Simulation summary

At the r2SCAN level, GaRaSi₅ in Pnma, #62 shows a volume of 21.3 Å³ per atom. At the r2SCAN level, ScNb₄C₄H in I4/m, #87 shows a crystallographic density Dx of 6.75 g/cm3, a formation energy with respect to competing phases of 13 meV/atom, a cohesion energy of 6.96 eV atom⁻¹ and a DOS at EF of 0.37 per eV per atom. According to r2SCAN, Heusler ScNi2Sn in Fm-3m has an enthalpy of formation of -0.53 eV atom⁻¹. According to r2SCAN, BaPdF₆ (barium hexafluoropalladate) in R3̄m, #166 has a volume of 14.5 Å³ per atom. According to r2SCAN, Nb₃Ti in Fm3̄m, #225 has a calculated energy gap of 0.00 eV. At the r2SCAN with independent particles and HSE06's gap, where absorption reaches 1 per μm level, Lu₂O₇Pb₄ in P2₁, #4 (remark: by direct transitions alone, 0.06 eV above the indirect gap) shows a photon energy at which the absorption coefficient reaches 1 μm⁻¹ of 3.12 eV. At the Boltzmann equation in the hybrid HSE06 level, NaHf3Pt3CuSn2Sb2 in R3m (temperature: 300) shows a mean phonon thermal conductivity at 300 K from Boltzmann transport with the HSE06 hybrid functional of 5.75 W/(m·K), a lowest principal lattice thermal conductivity κ_lat at T = 300 K with the HSE06 hybrid functional of 2.48 W/(m·K), a κ_lat anisotropy (most conductive over least conductive direction) at T = 300 K in HSE06 of 3, a mean relative phonon linewidth at 300 K (HSE06) of 0.6 % and an off-diagonal share of the lattice thermal conductivity at 300 K in an HSE06 BTE calculation of 1.44 %. According to r2SCAN, CaCoN in P4₂/mmc, #131 (temperature: 300) has a four-phonon contribution to the total scattering rate of heat-carrying phonons at 300 K (BTE, r2SCAN) of 5.6 % and a thermal-conductivity-weighted median phonon mean free path at 300 K from r2SCAN BTE calculations of 25.8 nm. According to r2SCAN, rock-salt thorium monoselenide(100) has a surface formation energy of 0.75 J m⁻². At the r2SCAN, with a whole hole level, CN₄Si₂ in Cmc2₁, #36 (element: C, hole: whole) shows an energy of the first inflection in the carbon K-edge XANES in the full core-hole (FCH) approximation of 287.9 eV, an energy of the first absorption maximum at the carbon K edge in the full-core-hole (FCH) approximation of 288.2 eV, a X-ray absorption cross section at the first maximum of the carbon K edge in the full-core-hole approximation of 13.610 Mb and a position of the carbon K-edge absorption maximum in the full core-hole (FCH) approximation of 288.2 eV. According to r2SCAN, SrN₂ (strontium diazenide) in I4/mmm, #139 has a crystallographic density Dx of 4.15 g/cm3, a formation energy with respect to competing phases of -185 meV/atom, a cohesion energy of 4.44 eV atom⁻¹ and a DOS at EF of 0.04 per eV per atom. At the phonons alone in r2SCAN, at 300 K level, B₅BeTi₃ in R32, #155 (spin-orbit: if heavy) shows an electron-phonon resistivity ρe-ph at T = 300 K of 6.77 μΩ cm and a conduction-electron mean free path at 300 K calculated with r2SCAN plus any correction for spin-orbit interaction of 18.8 nm. According to r2SCAN+rVV10, Cs2BaCdBi2 in Pmc21 has an enthalpy of formation of -0.71 eV atom⁻¹. At the r2SCAN level, the (101) facet of CsLiWO₄ (cesium lithium tungstate) in I4̄, #82 (remark: perhaps lowered by a distortion) shows a surface formation energy of 0.44 J m⁻². According to r2SCAN, 10H-SiC in P3m1 has a shear modulus μ of 203 GPa and a Young's modulus of 469 GPa. In the lab, SiC (phase not stated) shows a shear modulus of 190 GPa (typical value). In the lab, SiC (α (mainly 6H), P63mc) shows a Young's modulus of 410 GPa (ceramic, 99.3% dense, sintered with 3700 ppm B, minor graphite). According to r2SCAN, LiRuSiV in F4̄3m, #216 has a direction-averaged CLTE at 300 K (full QHA with r2SCAN) of 8.0 ×10⁻⁶ K⁻¹ and a fraction of the positive contribution to thermal expansion canceled by modes with negative Grüneisen parameters at 300 K (r2SCAN) of 0.00 %.